DFT results

Task: estimate the B3LYP-D4/C-PCM result for the first transition state in the aqueous cleavage of the Ge-Ge bond of GeH3-GeH3 (a cluster model of germanium) by OH⁻ with N(CH3)4⁺ (3 further explicit waters, etchant at 1 mol/L, its parts already together, direct path with no adduct; at this point: Ge-O forms, Ge-Ge breaks and H transfer).
Answer: Ge–Ge(leaving group) distance 2.950 angstrom, absolute value of the imaginary frequency 32 cm⁻¹, interatomic distance r(Ge-O) for the developing bond 1.962 angstrom and angle between the forming bond and the leaving-group bond 179 °